Simulation summary

ordered In$_{0.5}$Al$_{0.5}$N in #156, -1% strain applied along the [0001] axis by PET-OMat-S (machine-learned potential) -> strain energy per atom 1.121 meV/atom, uniaxial stress (+ tensile, − compressive) -2.728 GPa
intermetallic MnFeCo$_{3}$Ni$_{3}$ in #99, +1.5% strain applied along the [001] axis by GGA-PBEsol -> net spin moment 1.3 μ_B/atom
SrCu$_{2}$S$_{2}$ (strontium copper sulfide) in #139 by AM05 -> K$_{0}$ 78 GPa
InWN$_{2}$ (indium tungsten nitride) in #194 by DFT-LDA (remark: doubtful) -> density of electronic states g(E) within roughly 0.4 eV on either side of the Fermi level 0.423 states/eV per atom
intermetallic IrPtCuAl$_{3}$ in #47 by GGA-PBEsol -> calculated density 9.167 g/cm^3, mean nearest-neighbour distance 2.465 Å, a 2.818 Å, lattice parameter b 4.175 Å, c 8.187 Å, ⟨d⟩ from the Ir site to its 8 NNs 2.539 Å
ordered Sc$_{0.5}$In$_{0.5}$N in #166 by GGA-PBE (remark: without LO-TO splitting) -> highest phonon wavenumber at q = 0 (without LO–TO splitting) 560 cm⁻¹
BaZn$_{2}$B$_{2}$ (barium zinc boride) in #139 by LDA (VWN) -> density of electronic states g(E) within roughly 0.2 eV on either side of the Fermi level 0.422 states/eV per atom
intermetallic InCuSn$_{2}$ in #187 by PET-OMat-S (machine-learned potential) -> shear modulus (VRH average) 11.85 GPa, aggregate Young's modulus Y (VRH) 33.16 GPa, C$_{11}$ 70.14 GPa, C$_{12}$ 50.30 GPa, C$_{13}$ 47.25 GPa, C$_{33}$ 65.71 GPa